DFT results

## Cm2Rh3Cu in R-3m
r2SCAN results
net moment: 0.00 μB per formula unit

## triclinic Rb8CmO6 in P-1
r²SCAN+rVV10 results
net moment: 6 μB per formula unit
magnetisation: 0.21 T